r2SCAN+rVV10 with HSE06 band edges run on MgS(100) (Fm-3m) grown on Ge(100) (Fd-3m) finished: hole barrier from MgS into Ge = -2.94 eV, electron barrier from Ge into MgS = 0.228 eV
r2SCAN+rVV10 with HSE06 band edges run on Pnma SrY2O4(101) on F-43m AlP(110) finished: hole barrier from SrY2O4 into AlP = -1.60 eV, electron barrier from AlP into SrY2O4 = 1.43 eV